{"compound": "nickel monosilicide (NiSi)", "space_group": "Pnma, no. 62", "system": "Cl hopping between interstitial positions, at the rate-limiting saddle point for three-dimensional migration, Cl adjacent to 3 Ni and 2 Si, host Si shifted off the lattice sites, while at equilibrium Cl replaces one Si and pushes it out", "method": "r2SCAN", "shortest chlorine-nickel distance [Å]": 2.10, "shortest chlorine-silicon distance [Å]": 2.47, "off-centre distance of chlorine from the closest ideal silicon site (vacated) [Å]": 1.20, "chlorine hopping distance [Å]": 1.52}
{"compound": "chlorine replacing aluminum at a Σ9 (221)/[1-10] symmetrical tilt grain boundary in NiAl with the CsCl structure", "system": "4.06 solute atoms/nm²", "method": "r2SCAN", "remark": "a lower structure may exist", "minimum Cl-Ni internuclear distance [Å]": 2.19, "minimum Cl-Al internuclear distance [Å]": 2.45, "Bader charge qB of the Cl impurity [e]": -0.80, "GB expansion along the plane normal, referenced to the clean GB [Å]": 0.23}